According to HSE06 + one-dimensional multiphonon theory, a Mg dopant on a Ti site in anatase TiO₂ (net spin 2 μB at charge +2 and 1 μB at charge +1) (remark: the same atoms are lower as another defect; the carrier changes its orbital on the way; the host also self-traps holes; from an extrapolated curve; such values missed their lab check badly, and real capture can be far faster) has a direct multiphonon-emission cross section for valence-band hole capture at 300 K, q = +1 of 1.6e-16 cm², a direct multiphonon-emission cross section for valence-band hole capture at 150 K, q = +1 of 5.5e-17 cm², a direct multiphonon-emission cross section for valence-band hole capture at 450 K, q = +1 of 2.9e-16 cm², a nonradiative hole capture coefficient at 300 K, direct multiphonon emission, for a centre initially in charge state +1 of 1.5e-09 cm³/s and a thermal activation energy of σp near 300 K, hole capture by the defect in charge state +1 of 0.04 eV.
According to DFT-PBEsol, Sb on the Si site at the tetragonal MoSi₂(110)‖bcc Ta(110) coincidence interface (one solute atom per 1.06 nm², matched at 3:7 surface cells, rotated by 24.7°, Ta strained by 1.4% and -3.1%) (remark: not checked against measurements; an idealized interface, with no sites tried inside the Ta) has a ΔE_seg for the lowest-energy segregation site, bulk MoSi₂ substitutional reference (negative = attractive) of -0.45 eV.